{"compound": "In3 Na1", "space_group": "Pm-3m", "method": "MACE-MPA-0 (machine-learned potential)", "longitudinal speed of sound in a polycrystal [km/s]": 2.571, "transverse speed of sound in a polycrystal [km/s]": 1.257, "elastic Debye temperature [K]": 141.5}
{"compound": "Hf2 Nb1 S8 Zr1", "space_group": "P-3m1", "method": "PBE+D3(BJ)", "formation energy [eV/atom]": -1.52}
{"compound": "Ba4 Mg1 O15 Zr5", "space_group": "Cmmm", "method": "r²SCAN0", "calculated smallest direct gap [eV]": 5.687}
{"compound": "Ga1 Ni1 O3", "space_group": "R-3", "method": "PET-OMat-S (machine-learned potential)", "remark": "not the ground state", "elastic constant C11 [GPa]": 247.0, "elastic constant C12 [GPa]": 160.9, "elastic constant C13 [GPa]": 99.77, "elastic constant C33 [GPa]": 245.6, "elastic constant C44 [GPa]": 11.35}